First-principles data

Q: What does r2SCAN meta-GGA give for Mg$_4$NiGa in I4/mcm?
A: The colour CIELAB (L*) is 85, the colour CIELAB (a*) is 3, the colour CIELAB (b*) is 0.00 and the colour CIELAB (C*) is 3.

Q: What does r2SCAN meta-GGA give for HfRhPdIn in F$\bar{4}$3m?
A: The colour CIELAB (L*) is 66, the colour CIELAB (a*) is -3, the colour CIELAB (b*) is -10 and the colour CIELAB (C*) is 10.

Q: What does r2SCAN meta-GGA give for AuGeS in Pca2$_1$?
A: The colour CIELAB (L*) is 77, the colour CIELAB (a*) is -2, the colour CIELAB (b*) is 8 and the colour CIELAB (C*) is 8.

Q: What does r2SCAN meta-GGA give for Ba$_2$MgAu$_4$Ge$_3$ in P$\bar{4}$m2?
A: The colour CIELAB (L*) is 79, the colour CIELAB (a*) is -4, the colour CIELAB (b*) is 5 and the colour CIELAB (C*) is 7.

Q: What does r2SCAN meta-GGA give for Sc5SbSe4 in Immm?
A: The colour CIELAB (L*) is 54, the colour CIELAB (a*) is 6, the colour CIELAB (b*) is -5 and the colour CIELAB (C*) is 7.

Q: What does r2SCAN meta-GGA give for CuPd$_2$Te$_2$ in Ibam?
A: The colour CIELAB (L*) is 74, the colour CIELAB (a*) is 7, the colour CIELAB (b*) is 8 and the colour CIELAB (C*) is 11.

Task: estimate the r2SCAN meta-GGA result for Ca8ZnGa2 in C2/m.
Answer: colour CIELAB (L*) 79, colour CIELAB (a*) -1, colour CIELAB (b*) -2 and colour CIELAB (C*) 2

Task: estimate the r2SCAN meta-GGA result for Ni2Zn3 in P4/mmm.
Answer: colour CIELAB (L*) 81, colour CIELAB (a*) -1, colour CIELAB (b*) 14 and colour CIELAB (C*) 14